Task: estimate the r2SCAN+rVV10 result for the etch step (*O)3Si(NH2) + HCl(g) → (*O)2SiCl(NH2) + *OH (HCl breaking the Si-O back bond) on α-cristobalite SiO2(101) with 4.9 single silanols per nm² (1.63 nm² cell).
Answer: zero-point correction to the activation barrier (from the adsorbed state) 0.09 eV, zero-point correction to the transition-state energy (relative to the separated reactants) 0.14 eV, zero-point correction to the adsorption energy before reaction 0.05 eV and zero-point correction to the reaction energy (from the separated reactants to the product) 0.15 eV

Q: What does r2SCAN+rVV10 give for the reaction H* + H* → H2(g) (recombinative desorption) at an adatom and the nearest rest atom (Ge-H and Ge-H) on otherwise clean Ge(111)-2×2 with adatoms (1.66 nm² cell) (remark: other bonds change too)?
A: The zero-point correction to the activation barrier is -0.06 eV and the zero-point correction to the reaction energy (to the separated products) is -0.12 eV.

Task: estimate the r2SCAN+rVV10 result for the etch step (*Si)GeHCl2 → *SiCl + GeHCl(g) (GeHCl leaving) on Si(111) with a full layer of H, one on each top Si atom (1.15 nm² cell).
Answer: zero-point correction to the activation barrier -0.04 eV and zero-point correction to the reaction energy (to the separated products) -0.08 eV

Q: What does r2SCAN+rVV10 give for the reaction AlCl3(g) → AlCl2* + Cl* (dissociative adsorption; AlCl2 goes to the Si atom and Cl to the C atom) at an atom of a step's edge and a top atom bonded to it (bare Si and bare C) on otherwise hydrogen-covered (000-1) face of 4H-SiC with bilayer steps (2.62 nm² cell)?
A: The zero-point correction to the activation barrier (from the adsorbed state) is -0.08 eV, the zero-point correction to the transition-state energy (relative to the separated reactants) is -0.02 eV, the zero-point correction to the adsorption energy before reaction is 0.06 eV and the zero-point correction to the reaction energy (from the separated reactants to the product) is 0.03 eV.

Q: What does r2SCAN+rVV10 give for the reaction N-BCl2* + N2H4 → N-BCl(NHNH2)* + HCl (co-reactant's ligand exchange; following N-H* + BCl3 → N-BCl2* + HCl; the grafted B is bonded to one NH of the surface) on β-Si3N4(0001) with 6.0 NH2 and 6.0 NH per nm² (1.50 nm² cell)?
A: The zero-point correction to the activation barrier (from the adsorbed state) is -0.04 eV, the zero-point correction to the transition-state energy (relative to the separated reactants) is 0.09 eV, the zero-point correction to the adsorption energy before reaction is 0.13 eV and the zero-point correction to the reaction energy (from the separated reactants to the separated products) is -0.06 eV.

Task: estimate the r2SCAN+rVV10 result for the reaction Ge2H6(g) → Ge2H5* + H* (dissociative adsorption; Ge2H5 goes to the Ge atom and H to the Si atom) at the two atoms of one dimer (bare Si and bare Ge) on otherwise hydrogen-covered silicon (001)-(2×1) surface (2.36 nm² cell).
Answer: zero-point correction to the activation barrier (from the adsorbed state) -0.03 eV, zero-point correction to the transition-state energy (relative to the separated reactants) -0.01 eV, zero-point correction to the adsorption energy before reaction 0.02 eV and zero-point correction to the reaction energy (from the separated reactants to the product) 0.05 eV

Q: What does r2SCAN+rVV10 give for the reaction O-H* + Hf(NEtMe)4 → O-Hf(NEtMe)3* + HNEtMe (first ligand exchange) on hydroxylated wurtzite ZnO(0001), with 5.6 bridging OH per nm² (1.08 nm² cell) (remark: crowded by its periodic images; other bonds change too; the polar slab has an unscreened field)?
A: The zero-point correction to the activation barrier (from the start of the path) is -0.10 eV and the zero-point correction to the transition-state energy (relative to the separated reactants) is -0.06 eV.

Task: estimate the r2SCAN+rVV10 result for the reaction OH* + aniline → NHPh* + H2O (surface group's replacement) on hydroxylated (-111) surface of monoclinic HfO2, bearing 2.3 terminal and 2.3 bridging OH groups per square nanometre (1.31 nm² cell).
Answer: zero-point correction to the activation barrier (from the adsorbed state) -0.09 eV, zero-point correction to the transition-state energy (relative to the separated reactants) -0.04 eV, zero-point correction to the adsorption energy before reaction 0.05 eV and zero-point correction to the reaction energy (from the separated reactants to the separated products) -0.11 eV